DFT results

OFR2 run on Ag2 Mn1 (space group No. 129) (remark: not the ground state) finished: net moment = 1.18 μB/atom